Computed values

| Formula | System | Method | Remark | Reaction energy at infinite separation of the adsorbed species [eV] |
|---|---|---|---|---|
| step in which adsorbed MoF2 and adsorbed H react to give adsorbed MoF and adsorbed HF on Mo(110) | - | rev-vdW-DF2 | this method puts whole depositions too far uphill | 1.98 |
| conversion of an adsorbed C5 ring to adsorbed CCCCC on Ru(0001) | ring-C5: a ring of bare carbon atoms | optB88-vdW//rev-vdW-DF2 | not checked against measurements | -1.60 |